* CuGa<sub>2</sub>AsS<sub>2</sub> (space group I-4m2, #119): a learned potential, quasi-harmonic to first order, on a structure that the potential relaxed and DFT didn't thermal expansion along c at 300 K by a learned potential 8.2 10⁻⁶/K
* YMnO<sub>3</sub> (space group P6<sub>3</sub>cm, #185): a learned potential, quasi-harmonic to first order, on a structure that the potential relaxed and DFT didn't thermal expansion along c at 300 K by a learned potential 0.9 10⁻⁶/K
* chalcopyrite ZnGeP2 (space group I-42d): a learned potential, quasi-harmonic to first order, on a structure that the potential relaxed and DFT didn't thermal expansion along c at 300 K by a learned potential 4.1 10⁻⁶/K; vs experiment: linear thermal expansion coefficient 5 10⁻⁶/K (tetragonal, single crystal, along c)